DFT results

MoNbTa₂Se₈ [Imm2] ((010)-plane biaxial strain: +3.6%, cell clamped out of plane) was studied in PBE+D3(BJ), where its mean nearest-neighbor separation equals 2.598 Å, its shortest bond length from Mo to its first coordination sphere equals 2.569 Å and its largest Mo–ligand distance in the first coordination shell equals 2.578 Å.
Within PBE, GaAlP2 [Cm] (+3% biaxial strain in the (010) plane, other dimensions held) is found to have a mean nearest-neighbor separation of 2.417 Å, a shortest bond length from Ga to its first coordination sphere of 2.420 Å and a largest Ga–ligand distance in the first coordination shell of 2.461 Å.
Within PBEsol, RuWCN [Pmm2] (on the lattice of TaWCN) is found to have a mean nearest-neighbor separation of 2.181 Å and a mean distance d_avg of the 6 nearest atoms from the Ru site of 2.226 Å.
Within PBE+D3(BJ), ordered ZrBr₂.₅Cl₁.₅ [P1] ((010)-plane biaxial strain: +2.4%, cell clamped out of plane) is found to have a mean nearest-neighbor separation of 2.496 Å, a shortest bond length from Cl to its first coordination sphere of 2.332 Å and a largest Cl–ligand distance in the first coordination shell of 2.684 Å.
Within PBE, NiO [R3̄m] ([112̄0]–[11̄00] shear strain: +5.4%) is found to have a mean nearest-neighbor separation of 2.063 Å, a shortest bond length from Ni to its first coordination sphere of 2.063 Å and a largest Ni–ligand distance in the first coordination shell of 2.129 Å.
Within PBEsol, ordered Ti₀.₅Hf₀.₅ [Pmm2] (at the lattice parameters of TiNb) is found to have a mean nearest-neighbor separation of 2.690 Å and an average Hf-site bond length (first coordination sphere) of 2.959 Å.
Within PBE, NiCoGe [P3m1] (at the lattice parameters of PdNiGe) is found to have a mean nearest-neighbor separation of 2.468 Å and an average Co-site bond length (first coordination sphere) of 2.720 Å.
SnSi7C8 [Pm] (+2.25% shear strain between [010] and [001]) was studied in PBE, where its mean nearest-neighbor separation equals 1.902 Å, its shortest bond length from C to its first coordination sphere equals 1.829 Å and its largest C–ligand distance in the first coordination shell equals 2.137 Å.